crystal	system	theory	remark	Fermi-referenced Ir 4f7/2 XPS binding energy calibrated to a single measured peak [eV]	iridium 4f7/2 core-electron binding energy shift (ΔCEBE) from the same level in the substrate [eV]
clean Ir(111) surface	surface Ir atom (bonded to H and 9 Ir; 0.1 Å above the adsorbate-free surface's top heavy atom) beside the adsorbed product of the step Pt(MeCp)Me3 → C9H15Pt* + H* (Pt(MeCp)Me3 dissociates at a C-H bond of the ring's methyl), θ = 0.98 nm⁻²	PBEsol ΔSCF on r2SCAN+rVV10 geometries	its lab check passed, but had no case like this; the product may have lower forms	60.56	-0.25